First-principles data

[r2SCAN+rVV10] short-circuited MIM structure (insulator: wurtzite AlN(0001), electrodes: WSi2(110)), 8 cation planes thick, tetragonal WSi2 strained to fit the film, abrupt single-domain model, at the interface that the polarization points toward (remark: not checked against measurements; an electrode reconstructed): areal density of Al(film)–Si(electrode) contacts = 8.0 per nm², d_min(Al_film–Si_electrode) = 2.51 Å, mean interfacial bond length between film Al and electrode Si = 2.69 Å, areal density of Al(film)–W(electrode) contacts = 10.7 per nm², d_min(Al_film–W_electrode) = 2.68 Å, mean interfacial bond length between film Al and electrode W = 3.01 Å